[HSE] LaCsOTe [R3m]: calculated band gap E_g = 1.48 eV
[r²SCAN+SOC] UNa2F6 [Immm]: calculated band gap E_g = 0.84 eV
[HSE12] CoRh2Ta [Ama2], in the unit cell of WRh2Co: calculated band gap E_g = 0.00 eV
[GGA-PBEsol] In2S2Te [Immm]: calculated band gap E_g = 0.00 eV
[TM] Pb2Se3 [R-3c], +1% biaxial strain in the (0001) plane, other dimensions held: calculated band gap E_g = 0.00 eV
[GGA-PBEsol] BeZrIrAl [P42/mmc]: calculated band gap E_g = 0.00 eV
[SOGGA11] Ag10Te4SeS [C2]: calculated band gap E_g = 0.00 eV
[HSE] VTe2 [P63mc]: calculated band gap E_g = 0.00 eV
[TASK] ordered TiSe1.5Te0.5 [P-6m2]: calculated band gap E_g = 0.00 eV
[WC] CoRhMnSi [F-43m], under biaxial strain of -1% in the (001) plane: calculated band gap E_g = 0.00 eV
[HSE] UAuAs2 [P4/nmm]: calculated band gap E_g = 0.00 eV
[PBEsol0] InAlSe2 [I-42d], at 0.5 GPa: calculated band gap E_g = 2.45 eV